With vdW-DF2, we obtain for triclinic C₄N₅Se₃ (#2) (lattice parameters set to C₄N₅S₃ values) a density of states within about 0.4 eV of the Fermi level of 0.178 states/eV per atom.

Calculations on tetragonal Ir₃Fe₁₃ (#123) with r²SCAN yield a density of states within about 0.4 eV of the Fermi level of 0.541 states/eV per atom, a spin polarisation near the Fermi level of -33.21 % and a largest spin moment on one atom of 2.985 μB.

With TPSS, we obtain for trigonal Au₃PdNaC₆N₆ (#149) (pressurized to 16 GPa) (remark: doubtful: the average over energy may be far from the value at the Fermi level itself, and can even change the other way) a density of states within about 0.4 eV of the Fermi level of 0.334 states/eV per atom.

Calculations on rhombohedral WNb₄Se₁₀ (#160) (biaxially strained by -3% in the (0001) plane) with GFN1-xTB (tight binding) yield a density of states within about 0.4 eV of the Fermi level of 0.942 states/eV per atom.

With HLE17, we obtain for trigonal Sn₆CuAu₃Ni₂ (#162) (remark: doubtful: the average over energy may be far from the value at the Fermi level itself, and can even change the other way) a density of states within about 0.4 eV of the Fermi level of 0.401 states/eV per atom.

With PBEsol+SOC, we obtain for bcc iron (#229) (parallel spins) a density of states within about 0.4 eV of the Fermi level of 0.935 states/eV per atom, a largest spin moment on one atom of 2.105 μB and a largest orbital moment on one atom, in size of 0.044 μB. In experiments on Fe (bcc, Im-3m), the ordered moment is 2.2 μB (for Fe, 0 K, neutron diffraction).

With PBEsol, we obtain for Pd4In3 (R-3) (+2.25% uniaxial strain along [1-100], other dimensions held) a density of states within about 0.4 eV of the Fermi level of 0.371 states/eV per atom, an energy relative to the unstrained cell of 4.659 meV/atom and a uniaxial stress, positive in tension of 3.699 GPa.

Calculations on Co3Si (Pm-3m) (spins alternating (111) planes) with PBEsol+SOC yield a density of states within about 0.4 eV of the Fermi level of 1.548 states/eV per atom, a largest spin moment on one atom of 0.000 μB and an energy relative to the ferromagnetic start of 4.03 meV per Co atom.

With r²SCAN, we obtain for Ir3Ge7-type molybdenum antimonide (ε_[001] = -1%, uniaxial) a density of states within about 0.4 eV of the Fermi level of 0.808 states/eV per atom, an energy relative to the unstrained cell of 0.927 meV/atom and a uniaxial stress, positive in tension of -1.249 GPa.

With optPBE-vdW, we obtain for rhombohedral PbBi₂FeO₆ (#146) (R3-ordered, unlike-pair fraction 42%) a density of states within about 0.4 eV of the Fermi level of 0.274 states/eV per atom, a spin polarisation near the Fermi level of 13.32 % and a largest spin moment on one atom of 3.417 μB.

Calculations on monoclinic Ti₂Hf₃S₅Se₅ (#8) (-3% (010) biaxial strain, out-of-plane dimension fixed) with rVV10 yield a density of states within about 0.4 eV of the Fermi level of 0.260 states/eV per atom, an energy relative to the unstrained cell of 13.46 meV/atom and a mean in-plane stress, positive in tension of -3.324 GPa.

Calculations on tetragonal Pd₁₂MnHf₃ (#123) with LDA yield a density of states within about 0.4 eV of the Fermi level of 0.341 states/eV per atom, a spin polarisation near the Fermi level of 14.26 % and a largest spin moment on one atom of 3.914 μB.

Calculations on rhombohedral Au₂CuSn₃ (#167) with HSE06 yield a density of states within about 0.4 eV of the Fermi level of 0.298 states/eV per atom.

With PBEsol, we obtain for monoclinic Pt₅Y (#8) a density of states within about 0.4 eV of the Fermi level of 0.858 states/eV per atom.

With PBEsol, we obtain for TaNb6WC4 (P3m1) (at 2 GPa) a density of states within about 0.4 eV of the Fermi level of 0.446 states/eV per atom.

With r²SCAN-L, we obtain for trigonal VSn₃S₂Se₆ (#156) a density of states within about 0.4 eV of the Fermi level of 0.322 states/eV per atom, a spin polarisation near the Fermi level of 67.61 % and a largest spin moment on one atom of 1.565 μB.

With MGGAC, we obtain for hexagonal CrW₄TaN₆ (#187) a density of states within about 0.4 eV of the Fermi level of 0.452 states/eV per atom, a spin polarisation near the Fermi level of 0.26 % and a largest spin moment on one atom of 3.370 μB.

Calculations on trigonal Nb₃Si₅C₈ (#156) with SCAN+rVV10 yield a density of states within about 0.4 eV of the Fermi level of 0.323 states/eV per atom.

Calculations on trigonal Zn₆Se₅Te (#164) with LDA yield a density of states within about 0.4 eV of the Fermi level of 0.238 states/eV per atom.

Calculations on orthorhombic Zn₆RuIrLa₈ (#65) with vdW-DF-cx yield a density of states within about 0.4 eV of the Fermi level of 0.781 states/eV per atom.

With r²SCAN+rVV10, we obtain for orthorhombic PbSnFe (#46) (ISPIN = 1) a density of states within about 0.4 eV of the Fermi level of 1.218 states/eV per atom.

With LDA, we obtain for Ca2CrP3 (P-1) (-2% biaxial strain in the (001) plane) a density of states within about 0.4 eV of the Fermi level of 0.452 states/eV per atom.

With BEEF-vdW, we obtain for orthorhombic Ir₂RbCs₃Cl₂Br₁₀ (#25) (pressurized to 2 GPa) a density of states within about 0.4 eV of the Fermi level of 0.633 states/eV per atom, a spin polarisation near the Fermi level of -34.39 % and a largest spin moment on one atom of 0.567 μB.

Calculations on trigonal Sn₉Si₂C (#156) (ε_[11̄00] = -0.8%, uniaxial) with optB86b-vdW yield a density of states within about 0.4 eV of the Fermi level of 0.222 states/eV per atom.